With r²SCAN+rVV10 and r²SCAN, we obtain for defect chalcopyrite Ga$_{2}$HgSe$_{4}$ a highest electromechanical coupling k² in the thickness-shear mode of 2.4 %, a largest effective e$_{31}$ of a substrate-clamped film of 0.30 C m⁻² and a maximum thin-film energy harvesting figure of merit of 0.79 GPa.
With DFT-r2SCAN, we obtain for CaZnOSe in P63mc a highest electromechanical coupling k² in the thickness-shear mode of 8.4 %, a largest effective e$_{31}$ of a substrate-clamped film of 0.76 C m⁻² and a maximum thin-film energy harvesting figure of merit of 5.7 GPa.
With DFT-r2SCAN, we obtain for ordered BaHf$_{0.5}$Ti$_{0.5}$N$_{2}$ in P4mm a highest electromechanical coupling k² in the thickness-shear mode of 3.9 %, a largest effective e$_{31}$ of a substrate-clamped film of 1.09 C m⁻² and a maximum thin-film energy harvesting figure of merit of 6.1 GPa.
With DFT-r2SCAN, we obtain for NbInMg$_{2}$N$_{4}$ in Pmn2$_{1}$ a highest electromechanical coupling k² in the thickness-shear mode of 9.5 %, a largest effective e$_{31}$ of a substrate-clamped film of 1.21 C m⁻² and a maximum thin-film energy harvesting figure of merit of 12.3 GPa.
With r²SCAN+U and HSE06, we obtain for SrLaCrO4 in I4mm a highest electromechanical coupling k² in the thickness-shear mode of 0.9 %, a largest effective e$_{31}$ of a substrate-clamped film of 0.58 C m⁻² and a maximum thin-film energy harvesting figure of merit of 1.8 GPa.
Calculations on YAB (YAl$_{3}$B$_{4}$O$_{12}$) with DFT-r2SCAN yield a highest electromechanical coupling k² in the thickness-shear mode of 11.2 %, a largest effective e$_{31}$ of a substrate-clamped film of 1.57 C m⁻² and a maximum thin-film energy harvesting figure of merit of 27.7 GPa.
Calculations on VHfSi$_{2}$O$_{7}$ in C2 with r²SCAN+U and HSE06 yield a highest electromechanical coupling k² in the thickness-shear mode of 0.7 %, a largest effective e$_{31}$ of a substrate-clamped film of 0.35 C m⁻² and a maximum thin-film energy harvesting figure of merit of 1.7 GPa.
Calculations on CaSb$_{2}$F$_{12}$ in C2 with r²SCAN+rVV10 and r²SCAN yield a highest electromechanical coupling k² in the thickness-shear mode of 3.5 %, a largest effective e$_{31}$ of a substrate-clamped film of 0.17 C m⁻² and a maximum thin-film energy harvesting figure of merit of 0.79 GPa.